Calculated properties

1. Rb2CdSnTe4 (space group I-42m): DFT-PBEsol unit-cell edge length a 8.756 angstrom, c-axis lattice parameter 7.343 angstrom, crystal density 5.382 g/cc, average distance from each atom to its closest neighbor 3.016 angstrom